Q: What does r2SCAN give for a neutral Si-on-Ge antisite (site 5 of 7) in C4Ge7Si (P3m1) (cell size N_atoms = 36)?
A: The N(E) within ~0.4 eV of EF is 0.173 states/eV per atom.